Ti2Re (P-3m1) was studied in DFT (LDA), where its average volume per atom equals 14.8 A^3/atom.
Within r2SCAN0, ordered GeSe0.5Te0.5 (#166) is found to have a calculated E_gap of 0.95 eV.
Zn2SnTe4 (#82) was studied in SevenNet-l3i5+D3(BJ) (machine-learned potential), where its minimum optical phonon frequency ω_min at the Γ point (imaginary modes negative) equals 52.46 1/cm.
BaLaPt2Bi2 (P-3m1) (on the lattice of BaLaNi2Bi2) was studied in DFT-r2SCAN (remark: without LO-TO splitting), where its highest Γ-point phonon frequency equals 170 1/cm.
Within DFT-r2SCAN, Hf3CB2 (I4/mmm) is found to have a mass density of 11.70 g/cm³, a mean NN distance of 2.340 Å, a cell parameter a of 3.369 Å, a unit-cell edge length c of 14.23 Å and an avg. NN distance at the B site (6 neighbors) of 2.389 Å.
CsRbCaBrI3 (#44) was studied in DFT-PBEsol (remark: without LO-TO splitting), where its highest Γ-point phonon frequency equals 217 1/cm.
ZrSc7Bi4 (#121) was studied in r2SCAN+SOC, where its average volume per atom equals 24.4 A^3/atom.
Within vdW-DF3-opt1, CdAg (P4/nmm) (on the lattice of AuAg) is found to have a DOS within ~0.2 eV of E_F of 0.261 states/eV per atom and a mean Fermi speed of 12.13 10⁵ m/s.
Within DFT-PBEsol, Ir2ZnGa (#123) is found to have an elastic Debye temperature θ_D of 361.8 K.
Zr2Ge2TeSe (P4mm) was studied in DFT-r2SCAN, where its calculated E_gap equals 0.00 eV.
Within BEEF-vdW, CuIn2AsSe2 (#119) (-1.5% biaxial strain in the (001) plane) is found to have a minimum optical phonon frequency ω_min at the Γ point (imaginary modes negative) of 42.43 1/cm.
InMnP (#129) (on the lattice of MgMnP) was studied in DFT-HSE06, where its calculated E_gap equals 0.00 eV.
Within MS0, BNbO4 (#216) is found to have a calculated E_gap of 4.97 eV.
Within PBEsol+D3(BJ), ordered BeSe0.5Te0.5 (#122) (remark: doubtful) is found to have a conduction-band effective mass of 0.30 m_e.
BaGa2SiSe6 (P1) was studied in DFT-PBEsol, where its average volume per atom equals 25.8 A^3/atom.
AgNi2VS4 (#111) (+2.4% uniaxial strain along [110]) was studied in DFT-HSE06 (remark: doubtful), where its calculated E_gap equals 1.26 eV.
SnGe2C (#160) was studied in DFT-PBEsol, where its minimum optical phonon frequency ω_min at the Γ point (imaginary modes negative) equals 71.77 1/cm.
Within rigid-ion Morse (force field), CaSnSi2O7 (#5) (remark: without LO-TO splitting) is found to have a highest Γ-point phonon frequency of 957 1/cm.
Li2SiF6 (P-31m) was studied in optB86b-vdW, where its average volume per atom equals 9.2 A^3/atom.
Within DFT-r2SCAN, Cs2TiBr4Cl2 (#139) is found to have a static relative permittivity of 6.6.
Within DFT-PBEsol, ScRuCo2C (#123) (+2% biaxial strain in the (001) plane, other dimensions held) is found to have a calculated E_gap of 0.00 eV.
Within TASK, Cd2PbSe2S2 (#42) is found to have a calculated E_gap of 1.23 eV.
ordered CaAl0.5Ga0.5SbO5 (#5) was studied in DFT-HSE06, where its calculated direct gap E_g,dir equals 4.649 eV.
ordered Zn0.5Cd0.5Se0.25S0.75 (#1) was studied in r2SCAN+rVV10, where its calculated direct gap E_g,dir equals 1.623 eV.
Within PET-MAD-S 1.6 (machine-learned potential), Sn3Se2Te (#15) is found to have an arithmetic mean of the Voigt and Reuss shear moduli of 22.11 GPa, an aggregate Young's modulus Y (VRH) of 56.37 GPa, an isotropic Poisson ratio (VRH) of 0.275, a longitudinal wave speed c_L in a polycrystal of 3.421 km/s, a transverse wave speed c_T in a polycrystalline solid of 1.906 km/s and an elastic Debye temperature θ_D of 205.3 K.
α-SnS (#62) (+3% biaxial strain in the (001) plane, other dimensions held) was studied in HISS (remark: without LO-TO splitting), where its highest Γ-point phonon frequency equals 315 1/cm.
Within DFT-HSE06, ordered BeSn0.5Ge0.5P2 (#82) (-1.5% biaxial strain in the (001) plane, other dimensions held) is found to have a minimum optical phonon frequency ω_min at the Γ point (imaginary modes negative) of 120.4 1/cm.
Ti3Ge (#221) was studied in mBEEF, where its average volume per atom equals 15.8 A^3/atom.
Al2SnS (#122) was studied in mTASK, where its conduction-band effective mass equals 0.31 m_e.
Mg4LiAg2 (#166) (on the lattice of Mg4PdAg2) was studied in LDA (VWN), where its DOS within ~0.2 eV of E_F equals 0.368 states/eV per atom.
Within rVV10, Hf2ZrTe3S2Se (#8) is found to have an enthalpy of formation of -1.16 eV/atom.
Within DFT-PBEsol, Ca2V2O7 (#2) (-1.5% uniaxial strain along [010]) is found to have an average volume per atom of 12.9 A^3/atom.